Calculated properties

PBE run on Zr2HfGeO8 (I-4, No. 82) finished: crystal density = 6.964 g/cm^3, nearest-neighbor distance averaged over all atoms = 1.955 Å, a = 5.035 Å, c = 10.56 Å, Ge-site bond length averaged over the 4 nearest neighbours = 1.798 Å
PBEsol run on CuCo (P4/mmm, No. 123) finished: crystal density = 9.253 g/cm^3, nearest-neighbor distance averaged over all atoms = 2.436 Å
PBEsol run on Cu3Au-type InMg3 finished: crystal density = 3.533 g/cm^3, nearest-neighbor distance averaged over all atoms = 3.148 Å, a = 4.452 Å, Mg-site bond length averaged over the 12 nearest neighbours = 3.148 Å
PBEsol run on HgCd2Te3 (I-4m2, No. 119) finished: crystal density = 6.512 g/cm^3, nearest-neighbor distance averaged over all atoms = 2.813 Å, a = 4.604 Å, c = 19.45 Å, Hg-site bond length averaged over the 4 nearest neighbours = 2.820 Å